NaTaO₃ in No. 161 was studied in vdW-DF3-opt2, where its electron effective mass equals 0.54 m_e.
Within r²SCAN, MgCdAt₄ in No. 17 (2 + 2 superlattice) is found to have an electron effective mass of 0.26 m_e.